Formula & Space group & Case & Functional & Remark & Result & lab value \\
\hline
T1-phase NbNaO$_{3}$ & - & biaxially strained by -1.5% in the (001) plane & MS2 & doubtful & CBM effective mass 0.44 m0 & - \\
Ru$_{2}$PS$_{2}$Br & P2$_{1}$ & biaxially strained by +2.25% in the (001) plane & DFT-LDA & - & lattice parameter a 5.830 Å; unit-cell parameter b 5.796 Å; c-axis lattice parameter 5.698 Å; ρ 6.507 g cm⁻³; mean NN distance 2.266 Å; shortest Br–X distance (X in the first shell) 2.465 Å & - \\
Mo6IrAu & Pm-3 & - & DFT (PBE) & - & lattice parameter a 5.022 Å; ρ 12.65 g cm⁻³; mean NN distance 2.540 Å; shortest Au–X distance (X in the first shell) 2.821 Å; longest Au bond length in the first coordination shell 2.821 Å & - \\
ZnCdMg$_{2}$O$_{4}$ & P3m1 & - & GW (G0W0 from PBE) & - & theoretical bandgap 2.1 eV & - \\
Cs2AgSbI6 & P4/mmm & - & PBE+D3 & without LO-TO splitting & highest-frequency Γ mode without LO–TO splitting 129 cm⁻¹ & - \\
SnZrS$_{4}$ & - & nanosheet & AM05 & doubtful: the gap is so narrow that the bands may be crossed or inverted & theoretical lowest direct bandgap 0.809 eV & - \\
In3AlAs4 & Pmm2 & - & DFT-LDA & - & ΔH$_{f}$ -0.3 eV per atom & - \\
Al2PAs & P3m1 & +1.5% biaxial strain in the (0001) plane & BLYP & - & theoretical bandgap 1.7 eV & - \\
Zn$_{3}$CdTe$_{4}$ & Cm & (001) plane strained biaxially by -2.25%, remaining dimensions unchanged & GLLB-SC & - & CBM effective mass 0.11 m0 & - \\
Ni$_{9}$La$_{2}$Si$_{6}$ & P6/mmm & - & DFT (PBE) & - & ΔH$_{f}$ -0.5 eV per atom & - \\
Ge$_{3}$HfO$_{8}$ & Immm & - & DFT (PBEsol) & - & CBM effective mass 0.27 m0 & - \\
tetragonal In2GaAlSb4 & #82 & - & PBE+D3 & - & directional harmonic mean hole mass ⟨1/m$_{h}$*⟩⁻¹ 0.059 m0 & - \\
NbAs & I4$_{1}$md & - & PBE+D3(BJ)-ATM & - & polycrystalline shear modulus in the Voigt-Reuss-Hill approximation 90.85 GPa; E$_{VRH}$ 232.2 GPa; stiffness matrix element C11 288.8 GPa; stiffness matrix element C12 155.9 GPa; stiffness matrix element C13 114.6 GPa; stiffness matrix element C33 240.3 GPa & - \\
rock-salt CuO & - & - & DFT (PBEsol) & - & ρ 7.190 g cm⁻³; mean NN distance 2.094 Å; lattice parameter a 4.189 Å; shortest Cu–X distance (X any atom) 2.094 Å & CuO (tenorite, C2/c): density = 6.4 g/cm³ \\
Sc$_{2}$S$_{3}$ & C2/m & +1% strain along the [010] axis, no transverse cell relaxation & DFT (PBE) & - & E$_{strain}$ 0.704 meV atom⁻¹; uniaxial tensile stress (negative in compression) 1.197 GPa & - \\
AlInCdO$_{4}$ & Imma & (001) plane strained biaxially by +2.4%, remaining dimensions unchanged & PET-OMat-S (machine-learned potential) & - & E$_{strain}$ 12.39 meV atom⁻¹; mean biaxial stress (tension positive) 6.270 GPa & - \\